compound & system & method & remark & result \\
\hline
interstitial O in the HfO₂/Ge(001) interface region & 0.5 Å into the Ge from interface 1, the upper (001) face of Ge against HfO2, bonded to 2 Ge at charge +2, bonded to 1 Ge + 1 Hf at charge -2, Fermi level at the VBM of Ge, against O2 molecules & HISS & one site in one model; includes a wider rearrangement of the stack; not converged with the cell's size; not checked against measurements & formation energy, charge state +1 -3.42 eV; formation energy, charge state 0 -3.20 eV \\
near-interface V_O, amorphous HfO₂ on 1L WSe₂ & 4.6 Å inside amorphous HfO₂ from interface 1, site coordinated by 4 Hf, Fermi level at the valence band maximum of single-layer WSe₂, relative to O₂ molecules & HISS & one site in one model; a lower structure may be missing; not checked against measurements & formation energy, charge state +2 2.77 eV \\
interstitial hydrogen near the interface between amorphous ZrO₂ and the underlying amorphous Al₂O₃ & 4.2 Å from interface 2 in a-ZrO₂, bonded to 1 O for q = +1 and to 2 Zr for q = -2, EF at the VBM of a-ZrO₂, relative to H₂ molecules & r2SCAN & one site in one model; the H stays a proton, with its electrons on the stack's own atoms; not checked against measurements & formation energy, charge state 0 1.54 eV \\
cyclo[C(CH)CCHCHCH] adsorbed on Si-terminated PtSi(011) (axes b < a < c) precovered with 15.8 Si per nm² & in-plane cell area 1.58 nm² & r2SCAN+rVV10//rev-vdW-DF2 & the same calculation in rev-vdW-DF2 missed its lab check on clean surfaces; the surface itself rearranges; the search may have missed a lower arrangement of the layer & formation energy with CH₄(g) and H₂(g) as reference states 7.75 eV; change in E_ads with respect to the pristine surface (positive = less strongly bound) 0.40 eV \\
Mo(NH3)P(PF3) adsorbed on Mo/N-terminated β-Mo2N(001) & - & RPBE//rev-vdW-DF2 & the same calculation in rev-vdW-DF2 missed its lab check; some starts fell apart, so it may be short-lived & reaction energy of formation from solid molybdenum and the gases HF, PH₃, NH₃ and H₂ -2.92 eV \\
Al(N(CH3)2)(iPr-amd) adsorbed on Al/Cu-terminated θ-CuAl2(101) & iPr-amd: N,N'-diisopropylacetamidinate & r2SCAN+rVV10//rev-vdW-DF2 & the same calculation in rev-vdW-DF2 missed its lab check & formation energy relative to Al(s), CH₄(g), NH₃(g) and H₂(g) 6.13 eV \\
Zr(C₂H₄)Br₃ adsorbate on D0₂₃-type ZrAl₃(110), Al termination & - & rev-vdW-DF2 & this method missed its lab check & formation energy relative to Zr(s), HBr(g), CH₄(g) and H₂(g) -4.99 eV \\
amorphous indium zinc oxide (In:Zn = 2:1 in atomic ratio) with interstitial fluorine & site where it relaxes to a fluoride ion in the -1 charge state, d(F–Zn) = 2.07, 2.08, 2.24 Å, EF = EC, μ_F = ½E(F₂) & HSE06 (relaxed in HSE06) & a learned potential made the glass; not checked against measurements; one site in one model & formation energy of the defect in the -1 charge state -2.61 eV \\
Rh(C2H4)2Cp adsorbed on Rh(100) & - & rev-vdW-DF2 & this method missed its lab check; an adsorbate's ring lies on the surface, and has nearly left its metal; some starts fell apart, so it may be short-lived & formation energy (against Rh(C2H4)2Cp(g)) -3.41 eV; E_f [reference phases: Rh(s), CH₄(g), H₂(g)] 6.99 eV \\
Al on Si's site near the interface of SiO2 on the polar faces of 4H-SiC & 1.3 Å into the amorphous SiO2 from interface 2, the C face, (000-1), of 4H-SiC against SiO2, at a site bonded to 1 C + 3 O, Fermi level at the VBM of 4H-SiC, against fcc Al and Si & HISS & one site in one model; a hybrid's energy for a metal is a doubtful reference; not checked against measurements & formation energy, charge state +1 1.84 eV; formation energy, charge state 0 2.21 eV; formation energy, charge state -1 2.88 eV \\
CH3CH2C adsorbed on Ir(100) & - & rev-vdW-DF2 & this method missed its lab check & formation energy with CH₄(g) and H₂(g) as reference states 1.12 eV \\
hydrogen at an interstitial site near the junction of orthorhombic-phase HfO₂(100) and amorphous Al₂O₃ & 3.5 Å into the amorphous Al2O3 from interface 1, bonded to 1 O at charge +1, bonded to 2 Al at charge -1, Fermi level at the VBM of orthorhombic HfO2, against H2 molecules & HSE06 & one site in one model; its depth differs with its charge; not checked against measurements & formation energy, charge state +1 -3.22 eV \\
Ni(CH3C(CH2)CH3)(tmeda)Cl adsorbed on Al-terminated Ni2Al3(10-11) & tmeda: tetramethylethylenediamine & RPBE//rev-vdW-DF2 & the same calculation in rev-vdW-DF2 missed its lab check; a pose with a barely broken bond is lower; some starts fell apart, so it may be short-lived & reaction energy of formation from solid nickel and the gases CH₄, NH₃, HCl and H₂ 10.68 eV \\
F on O's site in amorphous In-Ga-Zn oxide (In:Ga:Zn = 3:1:1) & at an O site originally bonded to In at 2.12 Å, In at 2.24 Å, In at 2.34 Å, In at 2.37 Å, Fermi level at the conduction band minimum, against ½F2 and ½O2 & HISS & a learned potential made the glass; not checked against measurements; one site in one model; includes a lasting rearrangement of the glass & formation energy of the defect in the +1 charge state -1.27 eV \\
Cu(CH3C(CH2)CH3) adsorbed on Al/Cu-terminated η2-CuAl(001) (axes b < c < a) & - & optB88-vdW//rev-vdW-DF2 & the same calculation in rev-vdW-DF2 missed its lab check & E_f [reference phases: Cu(s), CH₄(g), H₂(g)] 2.71 eV \\
MeCp adsorbed on Hf/N-terminated HfN(100) & - & rev-vdW-DF2 & this method missed its lab check & formation energy with CH₄(g) and H₂(g) as reference states 4.55 eV \\